Calculations on CuAl2O4 (I41/amd) (at 300 K) with DFT-r2SCAN yield a median free path (heat carriers) of 8.2 nm, a median speed (heat carriers) of 4.0 km/s and a median lifetime (heat carriers) of 2.3 ps.

With DFT-r2SCAN, we obtain for AlIrMnTa (F-43m) (at a temperature of 600 K) a lattice thermal conductivity of 13 W/(m K), an isotopically pure lattice thermal conductivity of 13 W/(m K), a lattice thermal conductivity in 100 nm grains of 8.4 W/(m K), a lattice thermal diffusivity of 4.6 mm²/s, an isochoric heat capacity of 2.88 MJ/(m³ K) and a heat capacity weighted anharmonic linewidth percent of frequency of 0.69.

With r2SCAN + spin-orbit coupling, we obtain for conduction electrons in PtF4 (Fdd2) (remark: The electrons are so heavy that they may hop rather than move in bands, which the calculation assumes) a Seebeck coefficient at 300 K (doping 1e+18 per cm³) of -784 μV/K, a Seebeck coefficient at 300 K (doping 1e+19 per cm³) of -586 μV/K, a Seebeck coefficient at 300 K (doping 1e+20 per cm³) of -387 μV/K and a Seebeck coefficient at 300 K (doping 1e+21 per cm³) of -193 μV/K.

Calculations on conduction electrons in AlPS4 (P-42c) with r2SCAN + spin-orbit coupling yield a Seebeck coefficient at 300 K (doping 1e+18 per cm³) of -528 μV/K, a Seebeck coefficient at 300 K (doping 1e+19 per cm³) of -332 μV/K, a Seebeck coefficient at 300 K (doping 1e+20 per cm³) of -150 μV/K and a Seebeck coefficient at 300 K (doping 1e+21 per cm³) of -41 μV/K.

Calculations on AlFe2B2 MAB phase with DFT-r2SCAN yield a compliances at 0 K (S11) of 2.51 1/TPa, a compliances at 0 K (S22) of 2.78 1/TPa, a compliances at 0 K (S33) of 2.85 1/TPa, a compliances at 0 K (S12) of -0.58 1/TPa, a compliances at 0 K (S13) of -0.60 1/TPa and a compliances at 0 K (S23) of -0.63 1/TPa.

Calculations on Ca2(C2O4)Cl2·2H2O (C2/m) with DFT-r2SCAN yield a mean phonon frequency (Ca) of 199 cm-1, a mean phonon frequency (H) of 1669 cm-1, a mean phonon frequency (C) of 971 cm-1, a mean phonon frequency (O) of 480 cm-1 and a mean phonon frequency (Cl) of 155 cm-1.

Calculations on HgCaO2 (R-3m) with DFT-r2SCAN yield a nearest neighbours (Hg–O) of 1.97 Å and a nearest neighbours (Ca–O) of 2.36 Å.

With r2SCAN+rVV10, we obtain for GeTeSe (P21/m) (at 600 K) a frequency below which heat is carried (50%) of 36 cm-1 and a frequency below which heat is carried (90%) of 100 cm-1.

With DFT-HSE06, we obtain for CdSiN2 (I-42d) an electronic permittivity of 5.11, a refractive index of 2.26, a birefringence of 0.057, a reflectance below the gap of 0.149 and an electronic polarisability of 6.49 Å³ per formula unit.

With DFT-r2SCAN, we obtain for LuBiO4 (C2/c) an energy above hull of 0.0 meV/atom, a cohesive energy of 5.17 eV/atom, a density of 9.75 g/cm³ and a formation energy with spin-orbit coupling of -2.099 eV/atom.

Calculations on NdSBr (P21/c) (at a temperature of 300 K) with r2SCAN+rVV10 yield a lattice thermal conductivity within one 100 nm grain (a) of 1.1 W/(m K), a lattice thermal conductivity within one 100 nm grain (b) of 1.9 W/(m K) and a lattice thermal conductivity within one 100 nm grain (c) of 1.8 W/(m K).

Calculations on conduction electrons in Ga4CdSb4Se (R3m) with r2SCAN + spin-orbit coupling (remark: The undoped crystal's own electrons and holes change the coefficient by 10 μV/K or more up to 10¹⁸ per cm³ at 600 K and up to 10¹⁸ at 900 K, and the second set's often at heavier doping and lower temperature too. Those values hang on the gap, and on giving electrons and holes the same relaxation time. r2SCAN usually makes a gap too narrow. HSE06 gives these bands a gap of 0.60 eV) yield a Seebeck coefficient at 300 K (doping 1e+18 per cm³) of -109 μV/K, a Seebeck coefficient at 300 K (doping 1e+19 per cm³) of -76 μV/K and a Seebeck coefficient at 300 K (doping 1e+20 per cm³) of -68 μV/K.

With r2SCAN + spin-orbit coupling, we obtain for UPbBa2O6 (Fm-3m) (remark: The undoped crystal's own electrons and holes change the coefficient by 10 μV/K or more up to 10¹⁸ per cm³ at 900 K, and the second set's often at heavier doping and lower temperature too. Those values hang on the gap, and on giving electrons and holes the same relaxation time. r2SCAN usually makes a gap too narrow. HSE06 gives these bands a gap of 2.46 eV) a undoped conductivity over relaxation time (600 K) of 0.00071 ×10¹⁸ per Ω m s and a undoped conductivity over relaxation time (900 K) of 0.030 ×10¹⁸ per Ω m s.

With DFT-r2SCAN, we obtain for CrTiVSe4 (Cm) a rms displacement at 298 K (V, a) of 0.082 Å, a rms displacement at 298 K (V, b) of 0.078 Å, a rms displacement at 298 K (V, c) of 0.081 Å, a rms displacement at 298 K (Se, a) of 0.080 Å, a rms displacement at 298 K (Se, b) of 0.078 Å and a rms displacement at 298 K (Se, c) of 0.078 Å.

Calculations on Ca4PdO6 (R-3c) (at 300 K) with DFT-r2SCAN yield a frequency below which heat is carried in 100 nm grains (50%) of 97 cm-1 and a frequency below which heat is carried in 100 nm grains (90%) of 288 cm-1.

With r2SCAN + spin-orbit coupling, we obtain for conduction electrons in Ga4Sb3As (I-42m) (remark: The undoped crystal's own electrons and holes change the coefficient by 10 μV/K or more up to 10¹⁸ per cm³ at 600 K and up to 10¹⁹ at 900 K, and the second set's often at heavier doping and lower temperature too. Those values hang on the gap, and on giving electrons and holes the same relaxation time. r2SCAN usually makes a gap too narrow. HSE06 gives these bands a gap of 0.73 eV) a highest power factor over relaxation time (300 K) of 5.5 ×10¹⁰ W/(m K² s), a highest power factor over relaxation time (600 K) of 23 ×10¹⁰ W/(m K² s) and a highest power factor over relaxation time (900 K) of 50 ×10¹⁰ W/(m K² s).

Calculations on conduction electrons in HgC12N6H8Br2 (P-1) with r2SCAN + spin-orbit coupling (remark: The undoped crystal's own electrons and holes change the coefficient by 10 μV/K or more up to 10¹⁸ per cm³ at 900 K, and the second set's often at heavier doping and lower temperature too. Those values hang on the gap, and on giving electrons and holes the same relaxation time. r2SCAN usually makes a gap too narrow. HSE06 gives these bands a gap of 2.51 eV) yield a Seebeck coefficient at 900 K (doping 1e+18 per cm³) of -612 μV/K, a Seebeck coefficient at 900 K (doping 1e+19 per cm³) of -524 μV/K, a Seebeck coefficient at 900 K (doping 1e+20 per cm³) of -326 μV/K and a Seebeck coefficient at 900 K (doping 1e+21 per cm³) of -119 μV/K.

Calculations on conduction electrons in YBaS2F (P4/mmm) with r2SCAN + spin-orbit coupling yield a Seebeck coefficient at 300 K (doping 1e+18 per cm³) of -406 μV/K, a Seebeck coefficient at 300 K (doping 1e+19 per cm³) of -215 μV/K and a Seebeck coefficient at 300 K (doping 1e+20 per cm³) of -70 μV/K.

Calculations on BeZn3S4 (I-42m) with DFT-r2SCAN yield a largest shear thickness coupling k2 of 0.1 %, a largest clamped film e31f of 0.07 C/m² and a largest harvesting figure of 0.1 GPa.

With r2SCAN+U+rVV10, we obtain for Ti3SeCl7 (P3) (at a temperature of 600 K) a frequency below which heat is carried (50%) of 43 cm-1 and a frequency below which heat is carried (90%) of 97 cm-1.

With DFT-r2SCAN, we obtain for SrGeV2O8 (C2/c) (at a temperature of 600 K) a lattice thermal conductivity of 1.8 W/(m K), an isotopically pure lattice thermal conductivity of 1.8 W/(m K), a lattice thermal conductivity in 100 nm grains of 1.6 W/(m K), a lattice thermal diffusivity of 0.67 mm²/s, an isochoric heat capacity of 2.72 MJ/(m³ K) and a heat capacity weighted anharmonic linewidth percent of frequency of 5.4.

Calculations on chalcopyrite ZnGeSb2 with r2SCAN + spin-orbit coupling (remark: The undoped crystal's own electrons and holes change the coefficient by 10 μV/K or more up to 10¹⁸ per cm³ at 300 K, up to 10¹⁹ at 600 K and up to 10²⁰ at 900 K, and the second set's often at heavier doping and lower temperature too. Those values, of which some even have their sign reversed, hang on the gap, and on giving electrons and holes the same relaxation time. r2SCAN usually makes a gap too narrow. HSE06 gives these bands a gap of 0.47 eV) yield a undoped conductivity over relaxation time (a, 300 K) of 0.14 ×10¹⁸ per Ω m s, a undoped conductivity over relaxation time (a, 600 K) of 1.2 ×10¹⁸ per Ω m s, a undoped conductivity over relaxation time (a, 900 K) of 3.6 ×10¹⁸ per Ω m s, a undoped conductivity over relaxation time (c, 300 K) of 0.15 ×10¹⁸ per Ω m s, a undoped conductivity over relaxation time (c, 600 K) of 1.2 ×10¹⁸ per Ω m s and a undoped conductivity over relaxation time (c, 900 K) of 3.6 ×10¹⁸ per Ω m s.

With r2SCAN + spin-orbit coupling, we obtain for positive charge carriers (holes) in PtCaF6 (R-3) (remark: The holes are so heavy that they may hop rather than move in bands, which the calculation assumes) a Seebeck coefficient at 600 K (doping 1e+18 per cm³) of 849 μV/K, a Seebeck coefficient at 600 K (doping 1e+19 per cm³) of 650 μV/K, a Seebeck coefficient at 600 K (doping 1e+20 per cm³) of 452 μV/K and a Seebeck coefficient at 600 K (doping 1e+21 per cm³) of 250 μV/K.

With r2SCAN+rVV10, we obtain for CaYAgSe3 (P21/m) a rms displacement along one axis at 0 K (Ag) of 0.047 Å, a rms displacement along one axis at 0 K (Ca) of 0.058 Å, a rms displacement along one axis at 0 K (Y) of 0.040 Å and a rms displacement along one axis at 0 K (Se) of 0.043 Å.